Computed values

sulvanite-type Cu₃TaTe₄, interstitial tellurium by r2SCAN+rVV10 with HSE06 band edges (remark: further charges may be stable) -> number of unpaired electrons (q = +1) 1, number of unpaired electrons (q = 0) 0.00
CdGeO₅Pt [C2/c, No. 15], platinum-site cobalt by r2SCAN with HSE06 band edges -> number of unpaired electrons (q = 0) 1, number of unpaired electrons (q = -2) 3
zinc-blende Ge₀.₅Si₀.₅, germanium-site oxygen by r2SCAN with HSE06 band edges -> number of unpaired electrons (q = 0) 0.00, number of unpaired electrons (q = -1) 1, number of unpaired electrons (q = -2) 0.00
AlSr₂Te₅Y [Cmc2₁, No. 36], antisite strontium on the yttrium sublattice by r2SCAN+rVV10 with HSE06 band edges (remark: further charges may be stable) -> number of unpaired electrons (q = 0) 1, number of unpaired electrons (q = -1) 0.00
Bi₂S₂Te [R3m, No. 160], antisite sulfur on the bismuth sublattice, 3a site at (0, 0, 0) by r2SCAN+rVV10 with HSE06 band edges -> number of unpaired electrons (q = +1) 0.00, number of unpaired electrons (q = 0) 1, number of unpaired electrons (q = -1) 0.00
ZnAlAsS [R3m], Mg on Al's site by r2SCAN with HSE06 band edges -> number of unpaired electrons (q = 0) 1, number of unpaired electrons (q = -1) 0.00
orthorhombic Ca₂Sn, tin-site indium by r2SCAN with HSE06 band edges -> number of unpaired electrons (q = 0) 1, number of unpaired electrons (q = -1) 0.00
CuAu-I Ga₀.₅Al₀.₅As, arsenic monovacancy by r2SCAN with HSE06 band edges (remark: further charges may be stable) -> number of unpaired electrons (q = +3) 0.00, number of unpaired electrons (q = +1) 0.00, number of unpaired electrons (q = 0) 1, number of unpaired electrons (q = -1) 0.00, number of unpaired electrons (q = -2) 1, number of unpaired electrons (q = -3) 0.00